Calculated properties

PBE+D3(BJ) run on SnZrHfS6 (#156) finished: energy of formation = -1.30 eV/atom